Simulation summary

tetragonal Rb₂HfCl₄Br₂ in I4/mmm, #139 was studied in AM05 (remark: doubtful), where its mh* (harmonic average over directions) equals 1.412 m_0.

trigonal Ta₃V₃CN₂ in P3m1, #156 was studied in GGA-PBEsol, where its stiffness matrix element C33 equals 463.1 GPa, its stiffness matrix element C44 equals 113.1 GPa, its Poisson's ratio (Hill) equals 0.276, its longitudinal sound speed in the polycrystalline material equals 6.247 km/s, its polycrystalline transverse sound velocity equals 3.475 km/s and its Debye characteristic temperature from elastic data equals 504.2 K.